Calculated properties

cubic Sr2HfPbO6 (Fm-3m), at p = 4.5 GPa by mBJ → CBM effective mass 0.44 m₀
monoclinic In3GaAl2N6 (Cm) by GGA-PBEsol → CBM effective mass 0.13 m₀
orthorhombic PZT 50/50 (Amm2), uniaxially strained by -1% along [100] by DFT-LDA (remark: doubtful) → CBM effective mass 0.46 m₀
orthorhombic Cd2SeS (Pmn21), biaxial ε∥ = +0.5%, (001) plane by revPBE → CBM effective mass 0.10 m₀
2H-aluminium phosphide by WC → CBM effective mass 0.32 m₀
chalcopyrite CuBS2 by DFT-LDA → CBM effective mass 0.44 m₀
rhombohedral AuAlO2 (R-3m) by GGA-PBEsol → CBM effective mass 0.58 m₀
trigonal SnSi5 (P3m1) by r²SCAN (remark: doubtful: the gap is so narrow that the bands may be inverted) → CBM effective mass 0.29 m₀